[r²SCAN] L-SbOF: crystallographic density D_x = 5.13 g/cm³, energy above the lowest-energy combination of other phases = -8 meV/atom, E_coh per atom = 4.00 eV atom⁻¹
[GGA-PBE] monoclinic MnP2O6 (C2, monoclinic): crystallographic density D_x = 2.67 g/cm³, energy above the lowest-energy combination of other phases = -18 meV/atom, E_coh per atom = 5.29 eV atom⁻¹; vs experiment: MnP2O6 (amorphous): density = 2.92 g/cm³ (melt-quenched glass)
[r²SCAN+U+rVV10] tetragonal MnMo2O4 (I4_1/amd, tetragonal): crystallographic density D_x = 5.92 g/cm³, energy above the lowest-energy combination of other phases = -29 meV/atom
[r²SCAN+rVV10] tetragonal Tl2CdSnTe4 (I-42m, tetragonal): crystallographic density D_x = 7.31 g/cm³, E_coh per atom = 2.82 eV atom⁻¹
[r²SCAN] hexagonal Mg2PtSi (P6_3/mmc, hexagonal): crystallographic density D_x = 6.69 g/cm³, E_coh per atom = 4.11 eV atom⁻¹, density of states at the Fermi level = 0.20 per eV per atom
[r²SCAN] cubic Rb2CaMgH6 (Fm-3m, cubic): crystallographic density D_x = 2.54 g/cm³, energy above the lowest-energy combination of other phases = 17 meV/atom, E_coh per atom = 2.34 eV atom⁻¹
[r²SCAN] tetragonal Na2La2Ti3O10 (I4/mmm, tetragonal): crystallographic density D_x = 4.94 g/cm³, energy above the lowest-energy combination of other phases = 0 meV/atom, E_coh per atom = 6.38 eV atom⁻¹
[r²SCAN+U] Cs3NiO2(O2)2 (P-1): crystallographic density D_x = 4.00 g/cm³, energy above the lowest-energy combination of other phases = 9 meV/atom